Calculated properties

crystal; symmetry; case; theory; remark; result
HgIn4As4Se; R3m; -; DFT-HSE06; -; volume per atom 28.7 Å³ per atom
Ta4NbW intermetallic; #12; (010) in-plane biaxial strain of -0.8%; DFT-HSE06; -; calculated band gap 0.00 eV
Co2NiAl3 intermetallic; #12; -; PET-OMat-S (machine-learned potential); -; enthalpy of formation -0.42 eV per atom
rhodium arsenide (RhAs); #194; in the unit cell of RhSb; MACE-MPA-0 (machine-learned potential); without LO-TO splitting; top zone-centre optical mode 143 cm-1
NaC; Immm; -; DFT-r2SCAN; -; calculated band gap 3.77 eV
HfIrGa; F-43m; -; vdW-DF2; without LO-TO splitting; top zone-centre optical mode 142 cm-1
In3AlPAs3; R3m; -3% uniaxial strain along [1-100]; MACE-MPA-0 (machine-learned potential); -; wavenumber of the lowest-lying optical phonon at the Brillouin zone centre (negative if imaginary) 36.19 cm-1
silver bismuth telluride (Ag3BiTe4); #12; -; DFT-HSE06; -; volume per atom 28.0 Å³ per atom
GaB4P4Sb; #82; -; DFT-r2SCAN; -; volume per atom 14.3 Å³ per atom
Hf2Co3Al; R-3m; -; DFT-HSE06; -; "elastic constant C33 365.7 GPa; elastic constant C44 54.61 GPa; ν_VRH 0.288; vL (polycrystal) 5.138 km s⁻¹; aggregate shear-wave velocity VS 2.803 km s⁻¹; Debye temperature ΘD from the average sound velocity 386.9 K"
ZnSc2Hf; P4/mmm; -; DFT-PBEsol; -; K0 80 GPa
ilmenite-type CaSnO3; -; (0001) in-plane biaxial strain of +2%; DFT-PBEsol; -; "wavenumber of the lowest-lying optical phonon at the Brillouin zone centre (negative if imaginary) 149.3 cm-1; relative permittivity εr (electronic contribution, averaged over directions) 4.013; isotropically averaged refractive index n(λ → ∞) 2.003; refractive index difference ne − no -0.124"
magnesium cadmium oxide (MgCd3O4); #215; +1.5% [110] uniaxial strain, lateral dimensions fixed; HSE12; -; wavenumber of the lowest-lying optical phonon at the Brillouin zone centre (negative if imaginary) 89.92 cm-1
rubidium sodium indium iodide (Rb2NaInI4); #10; -; DFT-r2SCAN; -; calculated band gap 3.10 eV
YScO2H2; #115; -; DFT-PBEsol; -; "elastic constant C13 82.49 GPa; elastic constant C33 276.1 GPa; elastic constant C44 72.24 GPa; ν_VRH 0.265; vL (polycrystal) 7.647 km s⁻¹; aggregate shear-wave velocity VS 4.327 km s⁻¹"
rhombohedral KNbO3; #160; -; DFT (LDA); -; wavenumber of the lowest-lying optical phonon at the Brillouin zone centre (negative if imaginary) 162.1 cm-1